Task: estimate the HSE06 result for the (001) surface of Ti2Nb3N5 in C2/m (9.7 Å film).
Answer: DOS within ~0.2 eV of EF 0.274 states/eV per atom